Computed values

| compound | symmetry | method | result |
|---|---|---|---|
| O$_{24}$P$_{6}$PdTa$_{2}$Ti | R3 | r2SCANh | volume 13.3 Å³ per atom |
| CuO$_{12}$P$_{3}$Sr$_{4}$ | I$\bar{4}$2d | r²SCAN | formation energy -2.86 eV per atom |